Simulation summary

We ran DFT (r2SCAN) on Rb4Fe2O3 in C2/m and found that its formation enthalpy is -1.10 eV per atom.

We ran DFT (r2SCAN) on uranium trioxide in P4/mbm and found that its formation enthalpy is -3.23 eV per atom. Experiment gives UO3 (δ, Pm-3m) a formation enthalpy of -290 kcal/mol, or -3.14 eV/atom (298 K, solution calorimetry).

We ran DFT (r2SCAN) on scandium aluminate perovskite in Pnma and found that its formation enthalpy is -3.57 eV per atom.

We ran r2SCAN+rVV10 on K3MnS4 in P-6 and found that its formation enthalpy is -1.08 eV per atom.

When Zn2MnS3 in I-4m2 is calculated with DFT (r2SCAN), the formation enthalpy is -1.02 eV per atom.

We ran DFT (r2SCAN) on Ba9Ni in R3m and found that its formation enthalpy is -0.02 eV per atom.

We ran DFT (r2SCAN) on cesium perchlorate in I41/amd and found that its formation enthalpy is -0.75 eV per atom. Experimentally, CsClO4 (rhomb, Pnma) has a formation enthalpy of -437.2 kJ/mol (298 K).

When LaMg2Ag in F-43m is calculated with DFT (r2SCAN), the formation enthalpy is -0.19 eV per atom.

We ran DFT (r2SCAN) on BaP2O6 in P1 and found that its formation enthalpy is -2.71 eV per atom.

We ran DFT (r2SCAN) on UPdAs in P63/mmc and found that its formation enthalpy is -0.91 eV per atom.

We ran r2SCAN+D4 on (SF2)(N3S3F3) in P1 and found that its formation enthalpy is -0.55 eV per atom.

When PdSnS2 in C2/c is calculated with r2SCAN+rVV10, the formation enthalpy is -0.35 eV per atom.

We ran DFT (r2SCAN) on RbPd3As2 in C2/m and found that its formation enthalpy is -0.46 eV per atom.

When FeCo2H2 in P63/mmc is calculated with DFT (PBE), the formation enthalpy is 0.00 eV per atom.

We ran DFT (PBE) on NaUSn6 in Fm-3m and found that its formation enthalpy is -0.13 eV per atom.

When MgCuSi in P4/nmm is calculated with DFT (r2SCAN), the formation enthalpy is -0.16 eV per atom.

When BAsO3 in R3 is calculated with DFT (r2SCAN), the formation enthalpy is -1.86 eV per atom.

When K2Ag3InTe4 in P42/nnm is calculated with HSEsol, the formation enthalpy is -0.60 eV per atom.

When sodium manganese dioxide in I-42d is calculated with r2SCAN+U, the formation enthalpy is -1.84 eV per atom.

We ran DFT (r2SCAN) on LaZrSbO6 in P312 and found that its formation enthalpy is -2.92 eV per atom.

When SrBC2I in P21 is calculated with DFT (r2SCAN), the formation enthalpy is -0.80 eV per atom.

When chalcopyrite AgFeSe2 in I-42d is calculated with r2SCAN+rVV10, the formation enthalpy is -0.28 eV per atom.

When Ca2RhAg in Fm-3m is calculated with DFT (r2SCAN), the formation enthalpy is -0.30 eV per atom.

When ThCo3Ni2 in P6/mmm is calculated with r2SCAN+rVV10, the formation enthalpy is -0.19 eV per atom.